formula; case; theory; remark; result
amorphous InGaZnO4 (cooled at 270 K/ps); "O atom (bonded to 1 Ga and 3 Zn; 3.03 Å from the defect) at an O vacancy holding two H (charge +2; as one H on metal and a hydroxyl; the missing O was bonded to 1 In, 1 Ga and 2 Zn; nearest metals Ga at 1.8 Å, In at 2.1 Å, Zn at 2.4 Å, Zn at 2.5 Å and In at 3.5 Å)"; r2SCAN meta-GGA; "not checked against measurements; a learned potential made the glass; without the cell's charged background, about 0.2 eV higher per unit of positive charge; with the core hole its sign may differ"; "initial-state O 1s core-level binding energy shift relative to the O average in the defect-free film 0.40 eV; defect-induced initial-state shift in the O 1s binding energy of the same atom 0.16 eV"
a-Ta2O5 slab with 4.7 surface OH per nm²; "reaction C5H7O2* + H2O → Hacac + OH* at a full inhibitor layer of acetylacetone (enol) (bound by Hacac + OH* → C5H7O2* + H2O; 3.1 per nm²), surface cell area 1.27 nm²"; HSE06-D3(BJ)//r²SCAN+rVV10; "r2SCAN+rVV10 missed its lab check on layers' densities and losses; one patch of a glass that a learned potential made; the slab has a lower form"; "adsorbed-product state energy with respect to the isolated reactants -0.39 eV; reaction energy including product desorption, relative to the separated reactants 1.01 eV; ΔE, separated reactants → separated products, annealed surface 0.87 eV; energy of desorption of the volatile product 1.40 eV"